{"compound": "MgOs3B4", "space_group": "Cmcm", "method": "HSE06+SOC", "undoped conductivity σ divided by scattering time τ at 300 K [×10¹⁸ per Ω m s]": 280, "undoped conductivity σ divided by scattering time τ at 600 K [×10¹⁸ per Ω m s]": 270, "undoped conductivity σ divided by scattering time τ at 900 K [×10¹⁸ per Ω m s]": 260}